{"formula": "wurtzite GaN", "sg": "P63mc", "case": "Ta on Ga's site, charge +1, spin 1/2, about Cs symmetry, nucleus: Ga with 4 N at 1.93 to 1.97 Å, 3.28 Å from the atom with the most spin, mean of 2 alike", "xc": "DD-PBE0 on HSE06 geometries", "remark": "the isotropic part lacks core polarization", "gallium-69 contact hyperfine constant [MHz]": 47.3, "⁶⁹Ga anisotropic hyperfine parameter b (A∥ = a + 2b) [MHz]": 2.18}
{"formula": "InSb (F-43m) with Ge replacing 6.25% of the Sb atoms (9.0×10²⁰ cm⁻³)", "case": "neutral dopant repeated periodically, cell clamped at the dopant-free r2SCAN+rVV10 lattice, SO coupling ignored", "xc": "LAK on r²SCAN geometries", "remark": "not checked against measurements", "doped-to-undoped band velocity ratio at the Fermi surface, corrected for supercell band folding": 1.01, "Fermi-surface spectral weight of the unfolded band [%]": 94, "Ge contribution to the band at the Fermi level [%]": 5.8, "projection of the pristine host band onto the atom the dopant replaces, at the Fermi surface [%]": 4.8}
{"formula": "Si(100)-(2×1) with the dangling bond of each dimer atom saturated by H", "case": "band of the bend of SiH bonded to three Si (6 modes per cell) at the reacting site after the step Si-H* + SiCl4 → Si-SiCl3* + HCl, lateral cell size 1.2 nm²", "xc": "r²SCAN+rVV10", "remark": "not checked against measurements; the product may have lower forms", "infrared band strength per cell for out-of-plane polarisation [km/mol]": 0.8}
{"formula": "SiC", "sg": "P63mc", "case": "Fe substituting for Si at the 90° Si-core basal Shockley partial, 4H polytype, Burgers vector 1/3⟨1-100⟩, line along ⟨11-20⟩, glide plane (0001), core structure: glide set, with the double-period reconstruction, one defect per 12.3 Å of line", "xc": "HSE06 on r²SCAN geometries", "remark": "the same calculation in r2SCAN missed its lab check in Si", "binding energy to the dislocation (positive = attractive) for a mid-gap Fermi level, charge state 0 at the core and -1 in the bulk [eV]": 1.37, "E_b to the dislocation (q = +1, E_b > 0 attractive) [eV]": 2.48, "E_b to the dislocation (q = 0, E_b > 0 attractive) [eV]": 2.06, "E_b to the dislocation (q = -1, E_b > 0 attractive) [eV]": 0.99, "E_b to the dislocation (q = -2, E_b > 0 attractive) [eV]": 1.20}
{"formula": "InP", "sg": "F-43m", "case": "ordered alloy with Be substituting for 1 of 8 In atoms, electrically neutral F-43m cell of In7BeP8, tensile test along [111], fully relaxed apart from the imposed strain", "xc": "RPBE", "true tensile stress σ at ε = 10% [GPa]": 6.15, "true tensile stress σ at ε = 11.2% [GPa]": 6.50, "true tensile stress σ at ε = 12.5% [GPa]": 6.96, "true tensile stress σ at ε = 15% [GPa]": 7.79, "true tensile stress σ at ε = 17.5% [GPa]": 8.09, "true tensile stress σ at ε = 18.8% [GPa]": 8.00}
{"formula": "an extra Ru atom in amorphous GeSe", "case": "charge +3, Fermi level at mid-gap, mean over cells' lowest sites", "xc": "r²SCAN+rVV10 on r²SCAN geometries", "remark": "not checked against measurements; a learned potential made the glass; charge or spin leaves the guest in some cells", "heat of solution relative to bulk Ru [eV]": 0.53, "solution energy relative to a free Ru atom [eV]": -6.14}
{"formula": "hydroxylated (0001) surface of hexagonal La2O3 with 10.0 OH groups per nm²", "case": "O atom (bonded to H and C, and to La of the surface; donating an H bond to O) of intact adsorbed HCOOH, θ = 0.83 nm⁻²", "xc": "r²SCAN+rVV10", "remark": "one of several forms of this termination; the surface is metastable, as it has a lower form; at best metastable, as a reacted form is lower; a bond of the surface opens", "O–H bond length [Å]": 0.99, "O–C bond length [Å]": 1.45, "O(adsorbate)-La(surface) bond distance [Å]": 2.64, "H···O distance of the donated hydrogen bond [Å]": 1.73, "z coordinate relative to the highest non-hydrogen atom of the slab without adsorbate [Å]": 0.7}
{"formula": "ordered Hf0.5Zr0.5O2", "sg": "Cmmm", "case": "cerium replacing zirconium (CeZr)", "xc": "DFT (r2SCAN)", "no. of unpaired electrons for defect charge 0": 0.0, "no. of unpaired electrons for defect charge -1": 1, "local magnetic moment on the Ce atom in charge state -1, within its PAW sphere [Bohr magnetons]": 0.95}